1. BaSr2O3 [Immm], self-trapped electron: r2SCAN (remark: no self-trapped carrier was found) trapping energy 0.00 eV
2. delta-WN [P-6m2], dilute Ta solute on W's site: r2SCAN (remark: with a chemical potential of 0.0 eV for the replaced atom) solution energy E_sol (elemental solute reference) -2.39 eV